{"compound": "Ta₂BSe₂", "space_group": "P3̄m1, No. 164", "method": "GGA-PBEsol", "room-temperature resistivity [μΩ cm]": 56}